Relaxed structures from a DFT study of Ge on Ga's site at the As core of the 90° Shockley partial in GaAs (F-43m)

They can include metastable forms and reference structures, such as a clean host or a free molecule. Learned potentials proposed many of the starting structures, and made any amorphous part.

The defect in the dipole's cell (As288Ga287Ge, charge +1), relaxed in r2SCAN:
576
Lattice="19.6274 -19.6999 0.0151 21.968 19.6999 -0.0305 0 0 16.0337" pbc="T T T"
As 20.32 -6.985 0.003
As 27.199 -6.987 0.001
Ga 22.638 -6.155 0.002
Ga 29.502 -6.205 0.015
Ga 8.606 -6.134 0.005
As 29.565 -3.763 0.031
As 36.231 -3.782 -0.01
As 8.518 -3.668 0.008
As 22.755 -3.698 0.006
Ga 18.189 -2.881 0.002
Ga 25.072 -2.863 0.006
As 3.479 -0.417 0.048
As 18.519 -0.434 0.002
As 25.341 -0.41 -0.002
Ga 20.845 0.421 -0.008
Ga 27.657 0.437 -0.003
As 21.129 2.867 -0.002
As 28.077 2.866 0.012
As 14.349 3 -0.007
Ga 16.641 3.749 -0.004
Ga 23.459 3.708 0.003
As 30.565 6.099 0.016
As 16.709 6.181 0.001
As 23.576 6.163 -0.004
Ga 32.917 6.907 -0.016
Ga 19.006 6.988 -0.007
Ga 25.904 6.983 0.002
As 19.029 9.432 -0.008
As 25.946 9.443 -0.01
Ga 14.438 10.2 0.02
Ga 21.326 10.262 -0.016
Ga 28.274 10.256 -0.002
As 28.254 12.723 -0.019
Ga 16.687 13.479 -0.018
Ga 31.837 -2.93 0.123
Ga 7.902 0.426 0.062
Ga 30.476 3.618 0.081
As 14.415 12.629 0.058
Ga 13.898 0.617 0.247
As 32.279 -0.525 0.263
Ga 11.626 0.618 1.329
Ga 12.181 -6.075 1.938
As 12.242 -3.584 1.856
Ga 39.258 0.407 1.915
As 10.962 2.936 1.899
Ga 8.701 7.027 1.946
As 21.972 19.269 1.942
As 16.958 -16.837 1.979
Ga 19.262 -15.995 1.991
As 19.156 -13.542 1.997
As 26.043 -13.495 1.985
Ga 14.453 -12.768 2.004
Ga 21.461 -12.716 1.999
As 14.461 -10.281 1.998
As 21.433 -10.262 2.001
As 28.311 -10.243 1.988
Ga 30.623 -9.487 1.998
Ga 9.818 -9.416 2.014
Ga 16.794 -9.448 2.007
Ga 23.735 -9.43 2.004
As 30.619 -7.062 2.003
As 16.84 -6.977 2.014
As 23.767 -6.98 2.006
As 9.834 -6.917 2.003
Ga 19.177 -6.162 2.011
Ga 26.073 -6.169 2.004
As 5.036 -3.674 2.01
As 19.302 -3.701 2.021
As 26.161 -3.717 2.006
Ga 21.64 -2.866 2.014
Ga 28.462 -2.916 2.014
Ga 35.146 -2.914 2.007
Ga 14.679 -2.83 1.981
As 28.719 -0.463 1.972
As 34.645 -0.548 1.957
As 21.915 -0.413 2.019
Ga 4.647 0.433 2.045
Ga 17.488 0.419 2.028
Ga 24.245 0.437 2.008
As 4.236 2.877 1.989
As 17.709 2.869 2.003
As 24.596 2.88 2.013
Ga 34.129 3.528 1.991
Ga 20.017 3.697 2.007
Ga 26.96 3.696 2.034
Ga 6.487 3.769 1.956
Ga 13.208 3.826 1.974
As 34.089 6.04 1.982
As 20.127 6.15 1.998
As 13.266 6.242 2
As 27.066 6.158 2.01
Ga 29.422 6.94 2.034
Ga 15.577 6.981 2.006
Ga 22.435 6.986 2.001
As 15.587 9.413 2.017
As 22.476 9.443 1.991
As 29.458 9.427 2.002
Ga 17.877 10.239 1.994
Ga 24.789 10.271 1.993
As 17.843 12.683 1.985
As 24.769 12.732 1.981
Ga 20.125 13.524 1.976
Ga 27.086 13.562 1.987
As 20.02 15.976 1.957
Ga 22.297 16.813 1.956
Ga 32.894 -6.23 2.07
As 32.883 -3.796 2.139
Ga 7.354 -2.809 2.05
As 15.183 -0.409 2.064
As 31.679 2.737 2.072
As 7.035 -0.351 2.192
Ga 31.047 0.318 2.211
As 11.76 -0.371 3.663
Ga 35.888 0.39 3.824
Ga 11.178 -2.772 3.911
As 38.227 -0.435 3.944
Ga 9.853 3.819 3.93
As 9.844 6.246 3.944
As 20.428 -16.824 3.997
Ga 22.717 -15.986 4.004
As 15.679 -13.546 4
As 22.611 -13.538 4.004
Ga 17.996 -12.719 4.003
Ga 24.901 -12.711 4.002
As 10.982 -10.278 4.013
As 17.972 -10.26 4.006
As 24.866 -10.267 4.005
Ga 27.162 -9.465 3.997
Ga 13.304 -9.406 3.995
Ga 20.29 -9.44 4.007
As 20.331 -6.983 4.01
As 27.166 -7.034 4.006
As 13.328 -6.912 3.978
Ga 29.475 -6.313 4.004
Ga 22.645 -6.152 4.01
Ga 15.684 -6.123 4.016
Ga 8.679 -6.026 4.014
As 29.48 -3.903 3.993
As 36.267 -3.775 3.994
As 15.78 -3.653 4.031
As 22.764 -3.697 4.014
As 8.702 -3.511 4.018
Ga 3.799 -2.881 4
Ga 18.163 -2.86 4.024
Ga 25.08 -2.871 4.012
As 3.458 -0.424 3.998
As 25.342 -0.419 4.008
Ga 1.128 0.426 3.967
Ga 27.653 0.399 3.955
As 28.137 2.828 4.027
As 35.437 2.828 3.972
As 14.283 2.882 3.962
As 21.136 2.87 4.015
As 7.57 2.998 3.982
Ga 16.583 3.687 4.002
Ga 23.467 3.71 4.016
Ga 37.748 3.696 3.958
As 16.682 6.136 4.007
As 30.594 6.075 4.047
As 23.587 6.17 4.006
Ga 32.936 6.925 3.989
Ga 12.137 7.032 4.002
Ga 18.983 6.96 3.999
Ga 25.916 6.998 4.009
As 19.018 9.41 3.992
As 12.131 9.456 4.005
As 25.967 9.465 3.996
Ga 14.441 10.218 4.015
Ga 21.314 10.251 3.992
Ga 28.301 10.295 3.997
As 14.426 12.648 4.03
As 21.284 12.706 3.979
As 28.311 12.781 3.985
Ga 16.704 13.485 3.995
Ga 23.582 13.534 3.979
As 23.472 15.989 3.965
Ga 18.884 16.809 3.967
As 18.494 -0.413 4.082
Ga 14.06 0.416 4.057
Ga 20.844 0.422 4.054
Ga 30.573 3.577 4.084
Ga 31.706 -3.031 4.158
Ga 8.058 0.615 4.255
As 31.207 -0.629 4.617
Ga 10.322 0.614 5.342
As 28.938 -0.598 5.78
As 34.888 -0.469 5.853
Ga 39.345 0.429 5.936
As 10.939 2.935 5.911
As 16.97 -16.825 6.001
Ga 19.272 -15.99 6.008
As 19.163 -13.536 6.011
As 26.041 -13.493 6.02
Ga 14.508 -12.711 6.004
Ga 21.467 -12.714 6.013
As 21.437 -10.259 6.014
As 14.488 -10.241 5.997
As 28.312 -10.244 6.002
Ga 30.616 -9.463 6.027
Ga 9.82 -9.41 6.016
Ga 16.818 -9.428 6.009
Ga 23.738 -9.431 6.009
As 16.86 -6.966 6.008
As 23.769 -6.982 6.015
As 30.616 -7.034 6.032
As 9.833 -6.915 6.017
Ga 19.195 -6.153 6.015
Ga 26.076 -6.184 6.013
Ga 12.178 -6.07 6.001
As 5.012 -3.696 5.999
As 19.325 -3.696 6.017
As 26.159 -3.737 6.017
As 12.231 -3.576 5.999
Ga 28.465 -2.996 5.981
Ga 21.666 -2.862 6.025
Ga 35.117 -2.936 5.971
Ga 7.323 -2.83 6.003
As 21.993 -0.415 6.039
Ga 4.487 0.437 6.026
Ga 24.331 0.436 6.04
As 4.226 2.889 5.998
As 17.686 2.862 6.013
As 24.617 2.884 6.018
Ga 13.229 3.734 5.972
Ga 20.003 3.691 6.01
Ga 26.979 3.694 6.004
Ga 34.255 3.674 6
Ga 6.491 3.77 6.011
As 20.118 6.147 6.005
As 34.158 6.14 5.991
As 13.253 6.178 5.992
As 27.075 6.158 6.01
Ga 8.705 7.02 5.965
Ga 15.556 6.966 6.005
Ga 22.428 6.983 6.003
Ga 29.423 6.96 6.022
As 15.579 9.403 6.011
As 22.471 9.439 5.996
As 29.458 9.441 6.004
Ga 17.878 10.215 5.995
Ga 24.784 10.265 5.995
As 17.859 12.655 5.981
As 24.759 12.724 5.984
Ga 20.135 13.521 5.985
Ga 27.076 13.545 5.981
As 20.042 15.975 5.968
Ga 22.317 16.82 5.975
As 22.048 19.283 5.968
Ga 32.92 -6.278 6.054
As 32.897 -3.848 6.102
Ga 14.642 -2.799 6.056
As 6.783 -0.409 6.086
Ga 17.322 0.421 6.08
As 31.924 2.805 6.096
As 14.926 -0.345 6.198
Ga 32.634 0.419 6.297
As 10.192 -0.397 7.664
Ga 35.982 0.379 7.835
As 36.272 -3.814 7.948
Ga 10.832 -2.796 7.912
As 38.28 -0.443 7.943
Ga 9.866 3.787 7.929
As 20.434 -16.821 8.018
Ga 22.721 -15.983 8.021
As 15.681 -13.537 8.015
As 22.623 -13.529 8.019
Ga 17.999 -12.71 8.018
Ga 24.903 -12.665 8.014
As 10.985 -10.262 8.024
As 17.974 -10.249 8.019
As 24.884 -10.223 8.016
Ga 13.317 -9.426 8.006
Ga 20.294 -9.429 8.019
Ga 27.188 -9.418 8.007
As 20.339 -6.969 8.023
As 27.218 -6.972 8.019
As 13.359 -6.949 7.986
Ga 29.524 -6.178 8.034
Ga 8.606 -6.131 8.021
Ga 15.708 -6.148 8.015
Ga 22.66 -6.142 8.024
As 8.515 -3.666 8.025
As 15.833 -3.689 8.015
As 22.796 -3.683 8.029
As 29.588 -3.721 8.031
Ga 3.83 -2.871 8.019
Ga 18.195 -2.874 8.025
Ga 25.127 -2.851 8.027
As 18.528 -0.428 8.026
As 25.573 -0.413 7.979
Ga 1.153 0.428 8.03
Ga 20.859 0.423 8.018
Ga 28.009 0.415 7.97
As 35.452 2.812 7.997
As 7.62 2.895 7.994
As 21.132 2.872 8.014
As 28.198 2.864 7.986
As 14.345 3 8.009
Ga 30.605 3.614 8.049
Ga 23.462 3.712 8.009
Ga 37.758 3.703 7.988
Ga 16.634 3.754 8.011
As 30.606 6.103 8.018
As 9.835 6.218 7.965
As 16.705 6.186 8.012
As 23.576 6.167 8.008
Ga 32.945 6.947 7.995
Ga 12.134 6.999 7.995
Ga 19.002 6.988 8.008
Ga 25.904 6.985 8.004
As 12.132 9.43 8.007
As 19.03 9.43 8.004
As 25.947 9.446 8.001
Ga 14.441 10.195 8.018
Ga 21.325 10.263 8
Ga 28.274 10.261 8.003
As 14.428 12.625 8.037
As 21.296 12.715 7.992
As 28.253 12.728 7.993
Ga 16.713 13.449 7.976
Ga 23.596 13.542 7.992
As 23.496 15.998 7.983
Ga 18.884 16.791 7.967
As 3.495 -0.415 8.076
Ga 7.898 0.427 8.076
Ga 31.913 -3.027 8.168
Ga 13.892 0.617 8.264
As 32.525 -0.636 8.576
Ga 11.621 0.619 9.343
As 34.78 -0.662 9.681
As 12.239 -3.58 9.873
As 10.959 2.936 9.915
As 16.976 -16.828 10.019
Ga 19.278 -15.985 10.024
As 19.165 -13.533 10.022
As 26.044 -13.491 10.004
Ga 14.471 -12.751 10.019
Ga 21.47 -12.705 10.021
As 14.47 -10.268 10.017
As 21.446 -10.25 10.022
As 28.309 -10.239 10.009
Ga 30.615 -9.477 10.024
Ga 9.82 -9.408 10.032
Ga 16.803 -9.438 10.024
Ga 23.749 -9.415 10.024
As 16.848 -6.969 10.032
As 23.793 -6.962 10.027
As 30.613 -7.046 10.036
As 9.834 -6.912 10.022
Ga 19.187 -6.154 10.028
Ga 12.181 -6.071 9.958
Ga 26.104 -6.144 10.025
As 5.036 -3.675 10.032
As 19.32 -3.693 10.036
As 26.226 -3.685 10.034
Ga 35.156 -3.078 9.964
Ga 21.664 -2.856 10.026
Ga 14.676 -2.828 9.998
As 21.99 -0.408 10.012
Ga 17.481 0.425 10.041
Ga 24.361 0.428 9.974
Ga 39.3 0.423 9.972
As 4.238 2.879 10.011
As 17.707 2.875 10.017
As 24.62 2.88 9.999
Ga 34.165 3.573 10.001
Ga 20.015 3.704 10.018
Ga 26.981 3.69 9.99
Ga 6.488 3.771 9.975
Ga 13.206 3.825 9.99
As 34.107 6.071 9.995
As 13.265 6.241 10.016
As 20.124 6.156 10.014
As 27.075 6.155 9.999
Ga 8.701 7.03 9.966
Ga 15.576 6.981 10.019
Ga 22.433 6.989 10.012
Ga 29.424 6.956 10.016
As 15.586 9.412 10.025
As 22.474 9.445 10.008
As 29.459 9.439 10.005
Ga 17.88 10.227 10.008
Ga 24.789 10.271 10.006
As 17.851 12.668 9.994
As 24.769 12.731 10
Ga 20.131 13.517 9.995
Ga 27.087 13.561 10.004
As 20.028 15.97 9.979
Ga 22.304 16.812 9.982
As 21.996 19.271 9.985
Ga 32.924 -6.339 10.082
Ga 28.545 -2.88 10.053
Ga 7.355 -2.81 10.07
As 15.177 -0.407 10.079
As 28.968 -0.435 10.08
Ga 4.652 0.435 10.074
As 31.721 2.828 10.12
As 32.916 -3.927 10.163
As 7.039 -0.352 10.211
Ga 31.313 0.42 10.384
As 11.755 -0.37 11.681
Ga 11.176 -2.772 11.93
As 38.11 -0.45 11.912
Ga 35.71 0.333 11.852
Ga 9.855 3.817 11.947
As 20.438 -16.822 12.026
Ga 22.725 -15.979 12.027
As 15.655 -13.572 12.021
As 22.62 -13.529 12.025
Ga 17.98 -12.732 12.025
Ga 24.91 -12.695 12.022
As 10.979 -10.284 12.032
As 17.966 -10.271 12.024
As 24.883 -10.246 12.025
Ga 13.3 -9.411 12.015
Ga 20.287 -9.442 12.026
Ga 27.181 -9.429 12.019
As 20.336 -6.983 12.026
As 27.205 -6.984 12.031
As 13.326 -6.917 11.996
Ga 29.514 -6.217 12.046
Ga 15.682 -6.126 12.033
Ga 22.653 -6.146 12.027
Ga 8.678 -6.027 12.033
As 36.267 -3.812 12
As 15.779 -3.654 12.044
As 22.785 -3.689 12.027
As 8.702 -3.513 12.037
Ga 3.798 -2.884 12.024
Ga 18.162 -2.859 12.032
Ga 25.108 -2.857 12.028
As 3.459 -0.426 12.027
As 25.403 -0.405 12.014
Ga 1.128 0.425 12.01
Ga 20.858 0.422 12.031
Ga 27.723 0.456 11.977
As 35.387 2.781 11.986
As 14.285 2.882 11.977
As 21.142 2.871 12.017
As 28.093 2.885 12.025
As 7.572 2.996 11.999
Ga 16.584 3.692 12.018
Ga 23.475 3.707 12.009
Ga 37.724 3.667 11.989
As 16.681 6.142 12.024
As 30.567 6.131 12.046
As 9.843 6.243 11.962
As 23.589 6.167 12.01
Ga 32.927 6.917 12.008
Ga 12.136 7.026 12.018
Ga 18.983 6.964 12.019
Ga 25.919 6.99 12.008
As 12.131 9.449 12.021
As 19.015 9.414 12.016
As 25.968 9.459 12.005
Ga 14.448 10.186 12.039
Ga 21.313 10.249 12.011
Ga 28.3 10.293 12.009
As 21.281 12.704 12.003
As 28.311 12.779 12.001
Ga 16.71 13.451 12.005
Ga 23.581 13.53 12
As 23.47 15.986 11.991
Ga 18.87 16.8 11.976
As 29.572 -3.767 12.062
As 18.502 -0.412 12.08
Ga 14.058 0.418 12.073
Ga 30.479 3.664 12.078
As 14.437 12.605 12.066
Ga 31.873 -3.049 12.196
Ga 8.06 0.613 12.272
As 32.325 -0.629 12.476
Ga 10.327 0.614 13.368
As 34.666 -0.602 13.828
Ga 39.228 0.403 13.946
As 10.942 2.935 13.928
As 16.949 -16.841 14.02
Ga 19.259 -16 14.026
As 19.152 -13.545 14.03
As 26.041 -13.495 14.037
Ga 14.443 -12.785 14.023
Ga 21.46 -12.716 14.03
As 14.455 -10.294 14.013
As 21.436 -10.26 14.031
As 28.308 -10.25 14.019
Ga 16.791 -9.461 14.025
Ga 30.608 -9.475 14.039
Ga 9.817 -9.416 14.035
Ga 23.74 -9.423 14.026
As 16.845 -6.991 14.022
As 23.777 -6.971 14.032
As 9.833 -6.92 14.035
Ga 19.181 -6.168 14.026
Ga 26.086 -6.153 14.034
Ga 12.177 -6.074 14.018
As 5.013 -3.702 14.018
As 19.312 -3.707 14.025
As 26.186 -3.697 14.042
As 12.232 -3.579 14.015
Ga 35.108 -3.017 13.99
Ga 21.652 -2.87 14.027
Ga 7.325 -2.835 14.022
As 21.96 -0.42 14.028
As 28.727 -0.437 14.019
Ga 4.494 0.436 14.045
Ga 24.281 0.442 14.014
As 4.233 2.888 14.016
As 17.691 2.863 14.026
As 24.591 2.886 14.027
Ga 34.11 3.492 14.018
Ga 13.234 3.732 13.988
Ga 20.011 3.688 14.021
Ga 26.94 3.715 14.035
Ga 6.496 3.769 14.029
As 34.073 6.016 14.007
As 20.122 6.145 14.021
As 13.256 6.174 14.008
As 27.059 6.172 14.026
Ga 8.703 7.016 13.981
Ga 15.559 6.963 14.03
Ga 22.434 6.976 14.017
Ga 29.405 6.973 14.047
As 15.58 9.399 14.046
As 22.472 9.433 14.013
As 29.451 9.449 14.024
Ga 17.874 10.224 14.021
Ga 24.787 10.256 14.011
As 17.844 12.667 14.018
As 24.76 12.716 14.002
Ga 20.123 13.523 14.004
Ga 27.077 13.539 14
As 20.02 15.979 13.99
Ga 22.297 16.821 13.992
As 21.972 19.279 13.975
As 30.609 -7.05 14.052
Ga 32.917 -6.334 14.093
Ga 28.502 -2.914 14.063
Ga 14.642 -2.8 14.071
As 6.79 -0.413 14.106
Ga 17.329 0.421 14.085
As 31.612 2.741 14.092
As 32.895 -3.928 14.18
As 14.931 -0.346 14.21
Ge 31.067 0.283 14.326
As 10.194 -0.4 15.687
Ga 10.835 -2.799 15.929
As 38.122 -0.457 15.937
Ga 9.869 3.786 15.946
As 20.431 -16.828 16.027
Ga 22.718 -15.988 16.034
As 15.647 -13.572 16.029
As 22.618 -13.535 16.033
Ga 17.971 -12.733 16.031
Ga 24.898 -12.671 16.029
As 10.974 -10.291 16.038
As 17.956 -10.27 16.033
As 24.875 -10.232 16.031
Ga 13.303 -9.446 16.02
Ga 20.277 -9.444 16.033
Ga 27.178 -9.429 16.023
As 13.353 -6.965 16
Ga 15.701 -6.159 16.029
As 15.828 -3.697 16.029
Ga 3.824 -2.872 16.031
Ga 35.727 0.297 16.012
Ga 1.126 0.419 16.024
As 35.376 2.758 16.007
As 7.623 2.893 16.012
Ga 37.698 3.664 15.991
As 9.837 6.216 15.98
Ga 12.137 6.993 16.009
As 12.134 9.421 16.016
As 21.291 12.716 16.008
Ga 23.592 13.54 16.006
As 23.489 15.997 15.993
Ga 18.85 16.797 15.988
